Computed values

MACE-MPA-0 (machine-learned potential) predicts that Al5NPAs3 (Imm2, orthorhombic) has a Voigt–Reuss–Hill shear modulus of 33.15 GPa, a polycrystalline Young's modulus (Hill) of 88.84 GPa, a Poisson's ratio νH in the Hill approximation of 0.340, a theoretical Vickers hardness (Hv, empirical model) of 5.006 GPa, a longitudinal acoustic velocity (polycrystalline average) of 6.322 km/s and a S-wave velocity of the polycrystalline material of 3.114 km/s.
DFT (PBEsol) gives CuPbF6 (R-3) a cell volume per atom of 14.4 Å³ per atom.
DFT (PBEsol) gives SrCu2Se2 (C2/c, monoclinic) a Debye temperature derived from elastic moduli of 200.7 K.
WC gives BaPd2Al5 (Immm, orthorhombic) (remark: doubtful: it includes the strain energy of another functional's geometry) a formation enthalpy of -0.63 eV atom⁻¹.